Computed values

Task: estimate the PBEsol result for monoclinic Ga<sub>2</sub>Ge<sub>2</sub>O<sub>7</sub> (C2/m).
Answer: cell volume per atom 11.4 A^3/atom

Q: What does PBEsol+SOC give for Va<sub>Na</sub><sup>0</sup> in tetragonal KNaSmNbO<sub>5</sub> (P4/nmm) (36 atoms per supercell) (remark: doubtful)?
A: The total spin moment per cell is 18.83 μ_B, the maximum local spin moment is 4.839 μ_B and the largest magnitude of the atomic orbital moment μ<sub>L</sub> is 1.841 μ_B.

Q: What does HSE06 give for the (11-20) surface of RbZnP (P-6m2) (10.1 Å film)?
A: The ionization potential is 3.75 eV.

Task: estimate the SG4 result for tetragonal Hg-Mo-Ni compound HgMoNi<sub>2</sub> (P4/mmm).
Answer: cell volume per atom 13.9 A^3/atom